With HSE06 + SOC, we obtain for Bi2S3 [C2/m] a thermopower of the undoped material at room temperature assuming DOS-proportional scattering of -979 μV K⁻¹, a thermopower of the undoped material at 600 K assuming DOS-proportional scattering of -509 μV K⁻¹ and a thermopower of the undoped material at 900 K assuming DOS-proportional scattering of -347 μV K⁻¹.
Calculations on Gd2O2Se [P-3m1] with r²SCAN yield an average on-site force constant of Gd of 198 N/m, an average on-site force constant of O of 148 N/m and an average on-site force constant of Se of 109 N/m.
With HSE06 + SOC, we obtain for L12 Pt₃Pb [Pm3̄m] a thermopower of the undoped material at room temperature assuming DOS-proportional scattering of -68 μV K⁻¹, a thermopower of the undoped material at 600 K assuming DOS-proportional scattering of -85 μV K⁻¹ and a thermopower of the undoped material at 900 K assuming DOS-proportional scattering of -83 μV K⁻¹.
With r2SCAN + SOC, we obtain for p-type carriers in tetragonal Sr₅Bi₃F [I4/mcm] (remark: The undoped crystal's own electrons and holes change the coefficient by 10 μV/K or more up to 10¹⁸ per cm³ at 300 K, up to 10¹⁹ at 600 K and up to 10¹⁹ at 900 K, and the second set's often at heavier doping and lower temperature too. Those values hang on the gap, and on giving electrons and holes the same relaxation time. r2SCAN usually makes a gap too narrow. HSE06 gives these bands a gap of 0.01 eV) a Seebeck coefficient (1e+18 cm⁻³ doping, 600 K) of 56 μV K⁻¹, a Seebeck coefficient (1e+19 cm⁻³ doping, 600 K) of 187 μV K⁻¹ and a Seebeck coefficient (1e+20 cm⁻³ doping, 600 K) of 97 μV K⁻¹.
With r2SCAN+rVV10, we obtain for orthorhombic C₈H₄CuN₂O₄ [Pnma] a Cu-projected mean phonon frequency of 195 cm^-1, a C-projected mean phonon frequency of 878 cm^-1, an O-projected mean phonon frequency of 466 cm^-1, a N-projected mean phonon frequency of 753 cm^-1 and a H-projected mean phonon frequency of 1683 cm^-1.
Calculations on tetragonal SrRh₂As₂ [I4/mmm] with r²SCAN yield a maximum phonon energy of 32 meV.
With r2SCAN+rVV10, we obtain for orthorhombic Sr₂CaS₃ [Immm] (at 300 K) a median phonon mean free path for heat conduction of 47 nm, a thermal-conductivity-weighted median phonon group velocity of 2.8 km s⁻¹ and a median τ of heat-carrying phonons of 16 ps.
With r²SCAN, we obtain for tetragonal Ag₅BiF₈ [I4̄m2] an E_above_hull of 7 meV atom⁻¹, a crystal binding energy relative to isolated atoms of 3.26 eV per atom, a volumetric mass density of 7.21 g/cm³ and a SOC-corrected formation energy of -1.524 eV per atom.